rev-vdW-DF2 gives NaNbOCl4 (P1) a density of 2.73 g/cm³ and an energy above competing phases of 18 meV/atom.
DFT-r2SCAN predicts that ScMnGe (P4/nmm) has a density of 5.47 g/cm³, a cohesive energy of 4.37 eV/atom and a states at Fermi level of 0.738 per eV per atom.
DFT-r2SCAN predicts that CaLi$_2$H$_4$ (Cmmm, orthorhombic) has a density of 1.26 g/cm³.
DFT-PBE gives PtRu$_3$Ta$_2$Mg$_2$ (P4$_2$/mcm, tetragonal) a density of 12.12 g/cm³, a cohesive energy of 6.12 eV/atom and a states at Fermi level of 0.19 per eV per atom.